Computed values

With transition-state theory with Eckart tunneling on ωB97M-V//ωB97X-D3(BJ), we obtain for the gas-phase ligand exchange Ir(C2H4)2Cp + AlCl3 → Ir(C2H4)2Cl + AlCpCl2 (remark: not checked against measurements; in ωB97M-V at 300 °C it's limited by the products' separation, so only an upper bound; a lower saddle may exist; the pair may be trapped as a complex) a log10 k at 100 °C (high-pressure limit, k in cm³ molecule⁻¹ s⁻¹) of -32.3, a log10 k at 200 °C (high-pressure limit, k in cm³ molecule⁻¹ s⁻¹) of -27.1, a log10 k at 300 °C (high-pressure limit, k in cm³ molecule⁻¹ s⁻¹) of -23.8 and a log10 k at 400 °C (high-pressure limit, k in cm³ molecule⁻¹ s⁻¹) of -21.4.

Calculations on a vacancy of O at the 180° domain wall on (100) in polar orthorhombic (Pca21) Hf0.5Zr0.5O2 (with the tetragonal pattern kept and the polar layers in register, cations ordered in planes that alternate along c, charge 0, defect at (0.25, 0.25, 0.25) of the non-polar parent's cell, 4-fold O site, one defect per 51 Å² of wall, wall moving with oxygen staying in its cation tetrahedron) with LDA on r2SCAN+rVV10 geometries (remark: not checked against measurements; the fixed cell favours places midway through a step; depends on the cell's width) yield a domain-wall step barrier through the defect, easier direction of 0.246 eV, a barrier to the wall stepping through the defect in the less favorable direction of 0.277 eV, an overall energy barrier for the domain wall to pass the defect, easier direction of 0.354 eV and an overall activation energy for the domain wall to cross the defect, harder direction of 0.407 eV.

With transition-state theory on r2SCAN+rVV10, we obtain for the reaction OH* + toluidine → C7H8N* + H2O (toluidine = p-toluidine) on methylated amorphous SiO2 (a model of SiOCH), with 2.8 Si-CH3 and 1.4 OH per nm² (1.45 nm² cell, gas at 10 Pa) (remark: not checked against measurements; one patch of a glass that a learned potential made; the slab may have a lower form) an Arrhenius activation energy for product desorption into the gas phase at 250 °C of 0.24 eV, a log10 of the pre-exponential of the product desorption step in s⁻¹ at 250 °C of 14.5 and a common logarithm of k_des in s⁻¹ for the volatile product at 250 °C of 12.1.

Calculations on hcp Re [P63/mmc] with GGA-PBEsol (remark: not checked against measurements; the lattice has imaginary phonons at 295 K in one or more functionals) yield a S_F, summed over both spins of 52.6 Å⁻², a Fermi velocity averaged over the Fermi surface of 7.09 ×10⁵ m/s and a DOS at E_F of 0.746 states/(eV atom).

With RPBE on rescaled rev-vdW-DF2 geometries, we obtain for atomic N on the Rh(110) surface (1.6 N atoms/nm², most stable site) (remark: the same calculation in rev-vdW-DF2 missed its lab check on pure metals) a nitrogen adsorption energy ΔE_ads referenced to NH3(g) − 3/2 H2(g) (negative values are exothermic) of 0.87 eV.

Calculations on the gas-phase reaction TiBr(NMe2)3 → TiBr(NMe2)2 + NMe2 with ωB97M(2)//PBE0-D3(BJ) (remark: not checked against measurements) yield a DH_298 (bond dissociation enthalpy) of 348.4 kJ mol⁻¹.

Calculations on rock salt GaN with Gd on 8.33% of the cation sites (stress-free, one quasi-random Ga44Gd4N48 cell) with HSE06 on r2SCAN+rVV10 geometries (remark: not checked against measurements; 4f levels left out) yield a ΔE_v relative to wurtzite (anion alignment) of 0.39 eV and a CBM relative to wurtzite CBM (aligned at the anions) of -0.99 eV.

Calculations on the reaction Ru(Cp)* + H* → Ru* + CpH* on Ru(10-11) with rev-vdW-DF2 (remark: this method missed its lab check; the path may rise further; only an estimate, as no saddle converged) yield an activation energy relative to the separately adsorbed reactants of 2.26 eV.

With ωB97X-D3(BJ), we obtain for gaseous TeBr2⁻ (doublet, anion of: tellurium dibromide) a net atomic charge of tellurium in the Hirshfeld scheme of -0.09 e, a Hirshfeld charge per Br atom of -0.46 e, an unpaired spin population on tellurium from Hirshfeld analysis of 0.82 and an unpaired spin population on each bromine from Hirshfeld analysis of 0.09.

Calculations on W-site Sc impurity at the edge dislocation (b = 1/2⟨111⟩) in wolfram [Im-3m, no. 229] (Burgers vector 1/2⟨111⟩, line along ⟨112⟩, glide plane (110), one defect per 7.7 Å of line) with RPBE on PBEsol geometries (remark: the same calculation in r2SCAN missed its lab check) yield a binding energy to the dislocation (positive = attractive) of 1.09 eV.

With HSE06, we obtain for N on O's site next to N on O's site in bixbyite In2O3 [Ia-3] (charge +3, spin 1/2, about C1 symmetry, nucleus: In with 5 O at 2.08 to 2.17 Å, 2.75 Å from the atom with the most spin) (remark: the isotropic part lacks core polarization) a principal ¹¹⁵In hyperfine coupling constant of smallest magnitude of 18.9 MHz, a principal ¹¹⁵In hyperfine coupling constant of intermediate magnitude of 19.3 MHz and a principal ¹¹⁵In hyperfine coupling constant of largest magnitude of 26.7 MHz.

Calculations on an O vacancy (charge +1; the missing O was bonded to 3 In and 1 Ga; nearest metals In at 2.1 Å, In at 2.2 Å, In at 2.3 Å, Ga at 2.3 Å and Ga at 3.3 Å) in non-crystalline InGaZnO4 with HSE06 on r2SCAN geometries (remark: not checked against measurements; a learned potential made the glass; it may ionize in a larger cell; this form is never the stable one in HSE06) yield a second-moment width √M_2 of the full In, Ga and H ESR hyperfine envelope of 220.0 mT, a standard deviation of the full EPR spectrum due to In, Ga and H hyperfine splittings excluding the largest-contributing nucleus of 96.5 mT and a spin PR (fraction of the ~170-atom supercell) of 0.072.

With r2SCAN+rVV10, we obtain for the etch step (*Si)2(*SiH)SiH + F2(g) → (*Si)(*SiH)SiHF + *SiF (F2 breaking the Si-Si back bond; biaxially strained by +2%) on Si(100)-(2×1), with one H on each dimer atom (1.23 nm² cell) (remark: its k-points omit Γ, so the gap may be too wide) a calculated band gap of the thin slab before the reaction step, including surface states of 1.65 eV and a calculated E_LUMO − E_HOMO of the reacted thin slab (surface states counted, any gas product removed) of 1.79 eV.

Calculations on polar o-Hf0.5Zr0.5O2 with 6.25% of the cations replaced by Ge (clamped to the polar phase's (111) plane at +2% biaxial strain, in its own lowest orientation, one quasi-random Hf15Zr15Ge2O64 cell) with HSE06 on r2SCAN+rVV10 geometries (remark: not checked against measurements) yield an E_HOMO − E_HOMO(polar Pca2_1 film), anion-aligned of 0.00 eV and a CBM position referenced to the CBM of the polar Pca21 film, using anion alignment of 0.00 eV.

Calculations on a free-standing 0.77 nm thick (100) film of Ir [Fm-3m] (4 atomic layers) with PBEsol on rescaled r2SCAN geometries (remark: not checked against measurements) yield an energy ΔE above the bulk crystalline phase (T = 0 K) of 0.773 eV per atom and a surface excess energy based on nominal area at 0 K of 3.37 J/m^2.

With HSE06 on r2SCAN geometries, we obtain for an O atom (bonded to 2 In and 1 Ga; 2.56 Å from the defect) at an O vacancy holding one H (charge +1; as H on metal; the missing O was bonded to 1 In and 2 Ga; nearest metals Ga at 2.0 Å, In at 2.0 Å, Ga at 2.4 Å, Ga at 3.5 Å and Zn at 3.5 Å) in amorphous In-Ga-Zn-O (In:Ga:Zn = 2:3:1) (remark: such values missed their lab check; a learned potential made the glass) a C_Q (e²qQ/h) of ¹⁷O of 4.92 MHz.